First-principles data

When Ga2AlAsSb2 (P3m1) (+0.5% biaxial strain in the (0001) plane) is calculated with DFT (LDA), the atomic volume is 26.3 Å³ per atom.